First-principles data

With r2SCAN+rVV10, we obtain for a surface Ru atom (bonded to H and 9 Ru; 1.2 Å below the adsorbate-free surface's top heavy atom; one of 3 alike) beside intact adsorbed Al(NMe2)3 on Ru(0001), with a quarter layer of O in hcp hollows (2×2) (coverage 0.99 per nm²) a bond length Ru-H of 1.92 Å, a shortest bond length Ru-Ru of 2.57 Å and a longest bond length Ru-Ru of 2.71 Å.